DFT results

Ca2GaGe3 (Fmmm) by r²SCAN -> λ at the reflectance dip 590 nm, reflectance at the dip minimum 42 %
V2CP MAX phase (P6_3/mmc) by r²SCAN -> λ at the reflectance dip 420 nm, reflectance at the dip minimum 41 %
ScRu2Ga (Fm-3m) by r²SCAN -> λ at the reflectance dip 600 nm, reflectance at the dip minimum 25 %
Mg2Cu2Al (Immm) by r²SCAN -> λ at the reflectance dip 570 nm, reflectance at the dip minimum 58 %